Computed values

Q: What does r2SCAN+rVV10 give for the reaction Ti-O + HCl → Ti-Cl + H-O of one molecule with one Ti-O bond in amorphous TiO2 network (at one 1.92 Å bond picked as typical, with the attacked Ti bonded to 6 O, and the leaving O to 3 Ti at angles of 102° and 160° to the bond, in the product) (remark: a learned potential made the glass; other bonds change too; the molecule splits at another bond first; the attacked bond doesn't fully break)?
A: The distance from the attacked Ti to the leaving O is 2.08 Å, the distance from the attacked Ti to the molecule's Cl is 2.72 Å, the distance from the molecule's Cl to the transferred H is 3.41 Å and the distance from the leaving O to the transferred H is 0.98 Å.